DFT (r2SCAN) predicts that BaZn2(PO4)2 (R-3, no. 148) has an average QTAIM charge of Ba of 1.71 e, an average QTAIM charge of Zn of 1.43 e, an average QTAIM charge of P of 3.85 e and an average QTAIM charge of O of -1.53 e.

DFT (r2SCAN) gives Ti6PtSb (Pm-3, no. 200) an average QTAIM charge of Ti of 0.77 e, an average QTAIM charge of Pt of -2.84 e and an average QTAIM charge of Sb of -1.75 e.

DFT (r2SCAN) gives Li4RhHfO6 (C2) an average QTAIM charge of Li of 0.90 e, an average QTAIM charge of Rh of 1.52 e, an average QTAIM charge of Hf of 2.63 e and an average QTAIM charge of O of -1.29 e.

DFT (r2SCAN) predicts that LiMgPtAl (F-43m, no. 216) has an average QTAIM charge of Li of 0.84 e, an average QTAIM charge of Mg of 1.57 e, an average QTAIM charge of Pt of -3.72 e and an average QTAIM charge of Al of 1.32 e.

DFT (r2SCAN) predicts that TiNb2Mo (P4/mmm, no. 123) has an average QTAIM charge of Ti of 0.80 e, an average QTAIM charge of Nb of -0.06 e and an average QTAIM charge of Mo of -0.69 e.

DFT (r2SCAN) predicts that RuRh2Ga4 (I4/mmm, no. 139) has an average QTAIM charge of Ru of -0.68 e, an average QTAIM charge of Rh of -0.76 e and an average QTAIM charge of Ga of 0.55 e.

DFT (r2SCAN) predicts that ZrRhP (P21/m, no. 11) has an average QTAIM charge of Zr of 1.68 e, an average QTAIM charge of Rh of -0.61 e and an average QTAIM charge of P of -1.07 e.

DFT (r2SCAN) predicts that Sr2Rh3Sb4 (Fmmm, no. 69) has an average QTAIM charge of Sr of 1.41 e, an average QTAIM charge of Rh of -0.67 e and an average QTAIM charge of Sb of -0.20 e.

DFT (r2SCAN) gives LiLaPH (P4/nmm, no. 129) an average QTAIM charge of Li of 0.85 e, an average QTAIM charge of La of 1.75 e, an average QTAIM charge of P of -1.94 e and an average QTAIM charge of H of -0.66 e.

DFT (r2SCAN) gives Sc4Ni2Ir (R-3m, no. 166) an average QTAIM charge of Sc of 1.46 e, an average QTAIM charge of Ni of -1.81 e and an average QTAIM charge of Ir of -2.22 e.

r2SCAN+rVV10 predicts that C26H20O4 (P-1, no. 2) has an average QTAIM charge of C of 0.14 e, an average QTAIM charge of H of 0.06 e and an average QTAIM charge of O of -1.19 e.

DFT (r2SCAN) predicts that Ca2ZnMoN4 (Pmn21, no. 31) has an average QTAIM charge of Ca of 1.49 e, an average QTAIM charge of Zn of 1.10 e, an average QTAIM charge of Mo of 2.19 e and an average QTAIM charge of N of -1.57 e.

DFT (r2SCAN) gives Au2ZnIn (P4mm) an average QTAIM charge of Au of -0.62 e, an average QTAIM charge of Zn of 0.49 e and an average QTAIM charge of In of 0.74 e.

r2SCAN+rVV10 gives C15H7NO3 (P21, no. 4) an average QTAIM charge of C of 0.26 e, an average QTAIM charge of H of 0.15 e, an average QTAIM charge of O of -1.20 e and an average QTAIM charge of N of -1.33 e.

DFT (r2SCAN) predicts that CaRu2GeAs (I4mm, no. 107) has an average QTAIM charge of Ca of 1.43 e, an average QTAIM charge of Ru of -0.45 e, an average QTAIM charge of Ge of -0.08 e and an average QTAIM charge of As of -0.45 e.

r2SCAN+rVV10 gives Sr2InS4 (P-1, no. 2) an average QTAIM charge of Sr of 1.55 e, an average QTAIM charge of In of 1.30 e and an average QTAIM charge of S of -1.10 e.